Task: estimate the MACE-MPA-0 (machine-learned potential) result for Pb3STe2 (I4/mmm) (remark: without LO-TO splitting).
Answer: top optical phonon 187 cm⁻¹

Q: What does DFT (PBE) give for the cubic double perovskite BYNO(110) surface (6.0 Å thin film)?
A: The electron affinity is 2.72 eV.